- HfPdGeSi in Pmn2_1: HSE12 average DOS within approximately ±0.2 eV of the Fermi level 0.273 states/eV per atom
- HfTaGaC in P-3m1: OFR2 average DOS within approximately ±0.2 eV of the Fermi level 0.292 states/eV per atom